{"formula": "Ga₂AlN₃", "sg": "Cmc2₁, No. 36", "case": "V(N)× center (site 2 of 3), supercell of 24 atoms", "xc": "WC", "remark": "doubtful", "net spin moment of the cell [μB]": 0.073, "largest spin moment on one atom [μB]": 0.019}